First-principles data

Within OFR2, B2 RhIn is found to have a density of states within about 0.2 eV of the Fermi level of 0.606 states/eV per atom and a mean Fermi velocity of 3.789 10⁵ m/s.